Computed values

first transition state in the aqueous cleavage of the Si-O bond of Si(OPO(OH)2)(OSiH3)2-OSiH3 (a cluster model of SiO2) by water, 3 further explicit waters, in pure water, associative path; at this point: Si-O forms by B3LYP-D4/C-PCM => Si-O distance (bond to the leaving group) 1.702 Å, magnitude of the imaginary frequency 65 cm-1, Si-O distance (forming bond) 2.144 Å, angle between the forming bond and the bond to the leaving group 180 degrees
interstitial O in non-crystalline Ga2O3, where at net charge 0 the defect is a peroxide dumbbell, its two O ends bound to Ga at 1.93/1.96 Å and 2.03/2.12 Å respectively by DFT-HSE06 (remark: a learned potential made the glass; not checked against measurements, and a related check on crystals missed; one site in one model) => transition level above valence band (0/-2) 1.67 eV
missing O atom with H added, near the boundary of amorphous HfO2 on amorphous InGaZn4O7, in the amorphous HfO2, 5.4 Å away from interface 1 by DFT-HSE06 (remark: one site in one model; the defect moves or rebonds away from this site; a lower structure may be missing; the passivant doesn't stay bonded at the defect; not checked against measurements) => binding energy (positive if bound) relative to a free H atom (Fermi level at the VBM of amorphous InGaZn4O7) 5.90 eV, binding energy (positive if bound) relative to a free H atom (Fermi level at mid-gap of amorphous InGaZn4O7) 4.67 eV, binding energy (positive if bound) relative to a free H atom (Fermi level at the CBM of amorphous InGaZn4O7) 3.43 eV
thermal ALD of Ir on Ir(111) from IrH(CO)4, then O3, then H2, doses: 10 Pa for 2 s then 100 Pa for 10 s then 100 Pa for 10 s, with 5 s purges by a mean-field microkinetic model on optB88-vdW//rev-vdW-DF2 (worse than guessing on published processes) (remark: this model missed its lab check; the model has no sink for the precursor's carbon, so any that stays limits growth; no sign that the precursor is stable; saturation is unsure, as dense layers rebuild the surface) => highest temperature of the ALD window (scanned from 50 to 400 °C) 50 °C